Computed values

Task: estimate the r²SCAN result for VWFe2 (P4/mmm, no. 123).
Answer: V_zz(Fe) -0.99 ×10²¹ V/m² and Fe quadrupolar asymmetry parameter η_Q 0.00

Q: What does r²SCAN give for LaNiSi2 (Cmmm, no. 65)?
A: The V_zz(La) is -3.83 ×10²¹ V/m², the La quadrupolar asymmetry parameter η_Q is 0.48, the absolute value of eQV_zz/h at the lanthanum nucleus is 19.1 MHz, the La NQR frequency ν_NQR (highest line) is 3.99 MHz, the V_zz(Ni) is -2.07 ×10²¹ V/m² and the Ni quadrupolar asymmetry parameter η_Q is 0.11.

Task: estimate the r²SCAN+rVV10 result for tetragonal bismuth oxide iodide.
Answer: V_zz(Bi) -9.05 ×10²¹ V/m², Bi quadrupolar asymmetry parameter η_Q 0.00, absolute value of eQV_zz/h at the bismuth nucleus 92.3 MHz, Bi NQR frequency ν_NQR (highest line) 15.4 MHz, V_zz(O) -1.21 ×10²¹ V/m² and O quadrupolar asymmetry parameter η_Q 0.00

Task: estimate the r²SCAN result for MgZr(BO3)2 (R-3).
Answer: V_zz(O) -5.73 ×10²¹ V/m², O quadrupolar asymmetry parameter η_Q 0.91, absolute value of eQV_zz/h at the oxygen nucleus 3.55 MHz and O NQR frequency ν_NQR (highest line) 0.952 MHz

Task: estimate the r²SCAN result for CeCu5Sn (Pnma, no. 62).
Answer: V_zz(Sn) -7.98 ×10²¹ V/m² and Sn quadrupolar asymmetry parameter η_Q 0.08

Task: estimate the r²SCAN result for CaTiPt2 (P4/mmm, no. 123).
Answer: V_zz(Ca) -3.62 ×10²¹ V/m², Ca quadrupolar asymmetry parameter η_Q 0.00, absolute value of eQV_zz/h at the calcium nucleus 3.57 MHz, Ca NQR frequency ν_NQR (highest line) 0.765 MHz, V_zz(Ti) 1.87 ×10²¹ V/m² and Ti quadrupolar asymmetry parameter η_Q 0.00

Task: estimate the r²SCAN result for YPtCu (P-6m2).
Answer: V_zz(Y) -3.37 ×10²¹ V/m², Y quadrupolar asymmetry parameter η_Q 0.00, V_zz(Cu) 7.00 ×10²¹ V/m², Cu quadrupolar asymmetry parameter η_Q 0.00, absolute value of eQV_zz/h at the copper nucleus 37.2 MHz and Cu NQR frequency ν_NQR (highest line) 18.6 MHz

Task: estimate the r²SCAN result for Y2MgGe2 (P4/mbm, no. 127).
Answer: V_zz(Ge) 9.57 ×10²¹ V/m², Ge quadrupolar asymmetry parameter η_Q 0.85, absolute value of eQV_zz/h at the germanium nucleus 45.3 MHz and Ge NQR frequency ν_NQR (highest line) 7.09 MHz